First-principles data

MoO2Cl2* dissociation to MoO2Cl* + Cl* on B/Mo(321) with 16.2 B atoms/nm², 1.11 nm² surface supercell
functional: harmonic transition-state theory on r2SCAN+rVV10//rev-vdW-DF2
remark: the same calculation in rev-vdW-DF2 missed its lab check on clean surfaces' barriers; it may split as it lands; the barrier may be far too high, as the path may not begin at the reactant's lowest pose; the search may have missed a lower arrangement of the layer; may be too fast, as any rise to the separated fragments isn't counted
log10 k_f(200 °C) in s⁻¹: 4.8
log10 k_f(300 °C) in s⁻¹: 6.2
log10 k_f(400 °C) in s⁻¹: 7.2

β-Si3N4(0001) with 6.0 NH2 and 6.0 NH per nm², band of the symmetric N-H stretch of weakly hydrogen-bonded NH2 bonded to Si (2 modes per cell) at the reacting site after the step N-H* + HfI4 → N-HfI3* + HI, 1.5 nm² cell
functional: DFT-PBEsol
remark: not checked against measurements; the product may have lower forms
surface-normal component of the infrared intensity per cell: 49 km/mol

amorphous Ga-Zn mixed oxide with a molar Ga-to-Zn ratio of 5:1, Ga atom (neighbours O at 1.87, 1.89, 1.99, 2.04 and 2.09 Å; nearest metal Ga at 2.80 Å; 2.22 Å from the defect) at an O vacancy holding two H (charge +1; as two H on metals; the missing O was bonded to 2 Ga and 1 Zn; nearest metals Ga at 1.8 Å, Ga at 2.2 Å, Zn at 2.3 Å, Ga at 2.9 Å and Ga at 3.2 Å)
functional: HSE06 on r2SCAN geometries
remark: a learned potential made the glass; the structure isn't a minimum in HSE06; this form is never the stable one in HSE06
integrated s spin density within the atom's PAW sphere: -0.001 electrons
p-projected spin density integrated over the atomic PAW sphere: 0.000 electrons
d-projected spin population within the atomic PAW sphere: 0.000 electrons

a Ga vacancy near the interface of SiO2 on GaN(1-100), 1.5 Å into the GaN from interface 2, at a site bonded to 4 N
functional: hybrid DFT (HSE06)
remark: one site in one model; a metastable level; the defect moves or rebonds away from this site; this method missed its lab check
Fermi level position above the GaN VBM where the stable charge state changes between +3 and +2: 0.81 eV
(+3/+2) charge transition level below the CBM of GaN: 2.40 eV
(+3/+2) charge transition level above the VBM of amorphous SiO2: 2.09 eV
E_C − E_t (+3/+2, a-SiO2): 5.39 eV
Fermi level position above the GaN VBM where the stable charge state changes between +3 and 0: 0.79 eV
Fermi level position above the GaN VBM where the stable charge state changes between +2 and +1: 0.65 eV

4-layer stack of MoSi2N4 in AbBcBbA BcCaCcB AbBcBbA BcCaCcB stacking, stacking listed bottom to top, anions in uppercase
functional: optB86b-vdW
remark: not checked against measurements; this method probably binds layers somewhat too strongly
interlayer adhesion energy per interface: 26.88 meV/Å^2

antipolar o-HfO2 (Pbca) with 6.25% of cation sites occupied by Ca and 6.25% by W, cell and ions relaxed to zero stress, single Hf28Ca2W2O64 SQS cell
functional: r2SCAN+rVV10
remark: not checked against measurements
shortest axis of the pseudocubic unit cell: 5.000 Å
pseudocubic lattice parameter b_pc, with a_pc ≤ b_pc ≤ c_pc: 5.059 Å
length of the longest pseudocubic cell edge: 5.219 Å

Zr on Si's site near the interface of Hf0.5Zr0.5O2/SiO2 on Si(001), 2.5 Å into the amorphous SiO2 from interface 4, the lower (001) face of Si against SiO2, at a site bonded to 4 O, Fermi level at the VBM of Si, against hcp Zr and Si
functional: DFT (r2SCAN)
remark: one site in one model; not checked against measurements
formation energy of the 0 charge state: -1.31 eV

cubic Y2O3, phosphorus atom occupying an oxygen lattice site (P_O)
functional: DD-RSH-CAM
d_NN(P–O) at q = +7: 1.51 Å
magnitude of the P displacement from its lattice site for defect charge +7: 2.36 Å

interstitial F near the interface of amorphous Al2O3 on amorphous InGaZnO4, 0.2 Å into the amorphous Al2O3 from interface 1, bonded to 2 Al at charge +1, bonded to 3 Al at charge -1
functional: hybrid DFT (HSE06)
remark: one site in one model; shallow levels aren't counted; includes a wider rearrangement of the stack; the defect moves or rebonds away from this site
stable charge state at the a-InGaZnO4 VBM: 1 e
q at E_F = E_CBM of amorphous InGaZnO4: -1 e

substitutional chlorine impurity (Cl_O) in low-density (4.75 g cm⁻³) amorphous InGaZnO4, O site with Ga–O = 1.80 Å and Zn–O = 1.91, 2.10 Å before defect formation
functional: HISS
remark: a learned potential made the glass; not checked against measurements; one site in one model
Fermi level, counted upwards from the conduction band minimum, at which the ion takes two electrons and parts into a neutral O vacancy and a distant ion (charge +1): -0.11 eV

In-Ga-Zn oxide (amorphous, 1:3:2 metal atomic ratio), Ga atom (neighbours O at 1.84, 1.84 and 1.90 Å; nearest metal Ga at 2.73 Å; 2.52 Å from the defect) with the most spin in its sphere at an O vacancy (charge +1; the missing O was bonded to 3 Ga; nearest metals Ga at 2.1 Å, Ga at 2.5 Å, Ga at 2.6 Å, Zn at 2.7 Å and Ga at 3.5 Å)
functional: DFT (r2SCAN)
remark: not checked against measurements; a learned potential made the glass; this method's Ga and In couplings were 30 to 70% too small in two measured radicals; the isotropic part lacks core polarization; this form is never the stable one in HSE06
isotropic average Tr(A)/3 of the ⁶⁹Ga hyperfine tensor: 1953 MHz
principal hyperfine parameter A_ii(⁶⁹Ga), smallest by absolute value: 1886 MHz
principal value of A(⁶⁹Ga) with the second-largest magnitude: 1889 MHz
⁶⁹Ga hyperfine coupling A_zz (largest-magnitude principal value): 2083 MHz

NiSi2 (Fm-3m, No. 225), osmium atom occupying a silicon lattice site (Os_Si)
functional: DFT (r2SCAN)
remark: not checked against measurements
solution energy of Os relative to bulk Os and bulk Si: 0.34 eV